HSEsol predicts that orthorhombic RuCo<sub>2</sub>IrRh<sub>2</sub>Al<sub>6</sub> (space group Pmm2) (Pmm2 order with 17% unlike pairs) (remark: doubtful: it includes the strain energy of another functional's geometry) has an energy per atom referenced to the Pmm2-ordered phase with 33% unlike pairs of -29.04 meV per atom.